{"formula": "ML arsenene in contact with Ta₂Se", "xc": "r2SCAN+rVV10 with HSE06 band edges", "remark": "this method failed a lab check: a barrier's change between two contacts, against spectra", "electron barrier [eV]": 0.462, "hole barrier [eV]": 1.643}
{"formula": "I-42d ZnSiAs2(110) on P-3m1 CaI2(0001)", "xc": "r2SCAN+rVV10", "work of separation [J/m²]": 0.19, "shortest distance across [Å]": 3.77, "interface dipole [eV]": 0.18}